compound, symmetry, system, theory, remark, result
reaction Rh(cod)(Cp)* → Rh(cyclo[CH2CH2CHCHCH2CHCHCH])(Cp)* + H* on Rh(111) precovered with 1.3 (Cp) per nm², -, "1.57 nm² cell, cod: 1,5-cyclooctadiene", optB88-vdW//rev-vdW-DF2, the same calculation in rev-vdW-DF2 missed its lab check on clean surfaces' barriers, "barrier height from the adsorbed reactant to the transition state 0.64 eV; ΔΔE_TS (covered − clean, each vs. gas phase) 0.16 eV"
"hydroxylated hexagonal La2O3(0001), with 10.0 OH per nm²", -, "Si atom (in C3H9Si; bonded to 3 C, and to O of the surface) of the adsorbed product of the step O-H* + SiMe3(NMe2) → O-SiMe3* + HNMe2, coverage 0.83 per nm²", r²SCAN on r²SCAN+rVV10 geometries, "one of several forms of this termination; the surface is metastable, as it has a lower form; the product may have lower forms", atoms-in-molecules (AIM) charge on Si in the ground state 2.91 e
Al3Ti, "I4/mmm, #139", "Al antisite on the Ti site, D022 structure", RPBE + dilute-defect thermodynamics with r²SCAN vibrations, not checked against measurements, log10 of the equilibrium defect concentration per lattice site at 400 °C in the stoichiometric crystal -9.0; log₁₀ of the thermal-equilibrium defect concentration per lattice site at 400 °C for an 0.2 at.% Al excess -2.7; log₁₀ of the thermal-equilibrium defect concentration per lattice site at 400 °C for an 0.2 at.% Ti excess -15.2
SiI3CH3 adsorbate on a Mo/Si-terminated (110) slab of tetragonal MoSi2, -, -, rev-vdW-DF2, this method missed its lab check on binding energies, harmonic free energy of adsorption at 10 Pa and 200 °C -1.52 eV; harmonic free energy of adsorption at 10 Pa and 300 °C -1.24 eV; harmonic free energy of adsorption at 10 Pa and 400 °C -0.97 eV
α-cristobalite SiO2(101) with 4.9 single silanols per nm², -, "band of the rock of CH3 bonded to N (the 3rd highest in wavenumber of 3 such; 2 modes per cell) at the reacting site after the step O-H* + Mo(NtBu)2(NMe2)2 → O-Mo(NtBu)2(NMe2)* + HNMe2, 1.6 nm² cell", PBEsol, such values missed their lab check in r2SCAN+rVV10; the product may have lower forms, intensity-weighted mean harmonic frequency 1026 cm-1
aqueous oxidation of the Si-Si bond of SiH3-SiH3 (a cluster model of silicon) by HO2⁻, -, "3 further explicit waters, etchant at 1 mol/L, multistep oxidation", ωB97M-V/C-PCM//B3LYP-D4, this method missed its lab check, activation free energy at 25 °C (largest rise from the reactants or any earlier minimum) 42.4 kJ/mol; log10 of the per-bond transition state theory rate in s⁻¹ at 25 °C in 1 M etchant 5.4
single gas-phase pair of neutral Ni and Sb atoms, -, "lowest electronic state found, head-on collision, by centre-of-mass energy", scalar-relativistic r²SCAN, not checked against measurements, distance of closest approach r_0 at E = 1 eV 1.821 Å; distance of closest approach r_0 at E = 3 eV 1.728 Å; distance of closest approach r_0 at E = 10 eV 1.560 Å; distance of closest approach r_0 at E = 30 eV 1.347 Å; distance of closest approach r_0 at E = 100 eV 1.095 Å; distance of closest approach r_0 at E = 300 eV 0.864 Å
TiN, "Fm-3m, #225", "freestanding 1.2 nm (110) film, 8 atomic layers", RPBE on rescaled r²SCAN geometries, -, N(E_F) 0.512 states/(eV atom)
interstitial N solute at the symmetric Σ5 (210) grain boundary with tilt axis [001] in CsCl-structure RuAl, -, 2.51 solute atoms per nm², LAK + Landauer transport, the same calculation in r2SCAN missed its lab check on pure metals' clean boundaries; may not be converged, impurity-induced excess boundary resistance (resistance × area) 0.7 fΩ m²; specific resistance (resistance × area) 2.65 fΩ m²; mean reflection coefficient for electrons 77.9 %; Landauer conductance divided by cross-sectional area 0.2938 ×10¹⁵ S/m²
amorphous In-Ga-Zn oxide (In:Ga:Zn = 1:1:4), -, "84 O atoms, defect-free, quenched sample 2", HSE06 on r²SCAN geometries, such values missed their lab check; a learned potential made the glass, mean absolute ¹⁷O quadrupolar coupling constant C_Q over all sites 3.09 MHz; ¹⁷O QCC C_Q (mean magnitude over the 22 oxygen atoms coordinated to 3 metal centers) 4.55 MHz; ¹⁷O QCC C_Q (mean magnitude over the 62 oxygen atoms coordinated to 4 metal centers) 2.57 MHz
the gas-phase dissociative electron attachment e⁻ + ZrFCl → ZrCl + F⁻, -, -, CCSD(T)//ωB97X-D3(BJ), not checked against measurements; a ground state's spin is unsure, "E_th (thermochemical, 0 K) 3.61 eV"
the gas-phase dissociation WH2F3⁺ → WHF3 + H⁺, -, -, ωB97M-V//ωB97X-D3(BJ), not checked against measurements, ΔE_diss(0 K) 6.89 eV
solution-phase reaction H2O2 + SiH(GeH3)3 → H2O + Si(OH)(GeH3)3 (solvent: water), -, "undissociated molecules at 1 mol/L in pure water, no explicit solvent", LC-ωPBE-D3(BJ)/SMD//B3LYP-D4, checked against only a few measurements, ΔG at 25 °C -397.0 kJ/mol
an isolated pair of neutral Mg and V atoms, -, "lowest electronic state found, head-on collision, by centre-of-mass energy", scalar-relativistic CCSD(T), not checked against measurements, distance of closest approach r_0 at E = 1 eV 2.130 Å; distance of closest approach r_0 at E = 3 eV 1.864 Å; distance of closest approach r_0 at E = 30 eV 1.183 Å; distance of closest approach r_0 at E = 100 eV 0.901 Å; distance of closest approach r_0 at E = 300 eV 0.630 Å; distance of closest approach r_0 at E = 1000 eV 0.4207 Å
amorphous In-Ga-Zn oxide (In:Ga:Zn = 1:3:2), -, "Zn atom (bonded to 4 O; 2.50 Å from the defect) at interstitial H (charge +1; as a hydroxyl; nearest metals Zn at 2.5 Å, In at 2.7 Å, Zn at 2.8 Å, Ga at 3.0 Å and Zn at 3.0 Å)", r²SCAN, "not checked against measurements; a learned potential made the glass; without the cell's charged background, about 0.2 eV higher per unit of positive charge; with the core hole its sign may differ", initial-state zinc 1s core-electron binding energy minus its mean value in the film without defects 0.21 eV; initial-state Zn 1s core-level shift (CLS) from the same atom's binding energy in the pristine structure 0.38 eV
WN, Pm-3m, Mn on N's site, r²SCAN, not checked against measurements, "heat of solution of manganese (references: bulk Mn, N2) 1.78 eV"
tetragonal (P42/nmc) ZrO2 with In on 6.25% of the cation sites and compensating vacancies on 1.56% of the O sites, -, "clamped to the polar phase's (111) plane at 0% biaxial strain, in its own lowest orientation, one quasi-random Zr30In2O63 cell", HSE06 on r²SCAN+rVV10 geometries, not checked against measurements, calculated band-gap energy (counting any defect levels) 5.2 eV
anatase-type TiO2 containing 2 interstitial H and 1 Ti-site Ba for every 8 formula units, -, "lowest arrangement found, stress-free, space group Cm, the ideal anatase cell's axes a ≤ b", r²SCAN+rVV10, this method missed its lab check, soft phonon frequency for polarization along a 174 cm-1; polar soft-mode frequency ω_SM along b 242 cm-1; soft-mode frequency along the c axis 278 cm-1; soft-mode dielectric strength normalised to the sum over all polar phonons (E ∥ a) 0.21; fraction of the b-axis ionic permittivity due to the soft mode 0.50; fraction of the c-axis ionic permittivity due to the soft mode 0.15
dissociation of gas-phase CF3Br⁺ into CF3⁺ and Br, -, -, ωB97M-V//ωB97X-D3(BJ), not checked against measurements; a structure keeps a stray imaginary mode, ΔE_diss(0 K) 0.66 eV
the gas-phase dissociation MoHCl2⁻ → MoHCl⁻ + Cl, -, -, ωB97M-V//ωB97X-D3(BJ), not checked against measurements, ΔE_diss(0 K) 4.64 eV
Nb3Rh, "Pm-3n, #223", r2SCAN structure, PBEsol, -, ρ₀λ figure of merit in the constant-mean-free-path approximation 13.8 ×10⁻¹⁶ Ω m²
Ca7Tl3N2, "Cmmm, #65", "r2SCAN structure, axes c < a < b", LAK + Boltzmann transport with a constant mean free path, not checked against measurements, "transverse ordinary magnetoresistance Δρ/ρ_0 (three-axis mean, B × mean free path = 100 T·nm) 3.0 %; transverse ordinary magnetoresistance Δρ/ρ_0 (three-axis mean, B × mean free path = 1000 T·nm) 49 %; orbital LMR at B × MFP = 100 T nm (mean of three axes) 0.66 %; orbital LMR at B × MFP = 1000 T nm (mean of three axes) 6.8 %"
the gas-phase dissociative ionization e⁻ + SiH3(iPr) → SiH2(iPr)⁺ + H + 2 e⁻, -, -, PBE0-D3(BJ)//ωB97X-D3(BJ), not checked against measurements, "E_th (thermochemical, 0 K) 10.69 eV"
adsorbate-free m-WO3(001), -, "ligand transfer O* + Hhfac → O-H* + hfac*, which hands hfac to a top W atom (originally bonded to 5 O), 1.08 nm² cell", rev-vdW-DF2//r²SCAN+rVV10, not checked against measurements, "adsorption energy E_ads prior to reaction, with negative values for exothermic adsorption -0.66 eV"